Calculated properties

r²SCAN run on Mo3Si (space group Pm-3n), Cr3Si-type structure, in shear on (001) along [010], other stresses relaxed finished: length of the most stretched Mo–Si bond at 0% shear strain = 2.731 Å, length of the most stretched Mo–Si bond at 1.4% shear strain = 2.747 Å, length of the most stretched Mo–Si bond at 3.5% shear strain = 2.774 Å, length of the most stretched Mo–Si bond at 7% shear strain = 2.823 Å, length of the most stretched Mo–Si bond at 10.5% shear strain = 2.874 Å, length of the most stretched Mo–Si bond at 14% shear strain = 2.932 Å
r²SCAN run on MoSi2 (space group P6_222), C40 structure, in shear on (0001) along [01-10], other stresses relaxed (remark: treated as a metal, though r2SCAN gives it a small gap) finished: length of the most stretched Mo–Si bond at 17.5% shear strain = 2.797 Å, length of the most stretched Mo–Si bond at 21% shear strain = 2.860 Å, length of the most stretched Mo–Si bond at 22.3% shear strain = 2.871 Å, length of the most stretched Mo–Si bond at 24.5% shear strain = 2.898 Å, length of the most stretched Mo–Si bond at 28% shear strain = 2.711 Å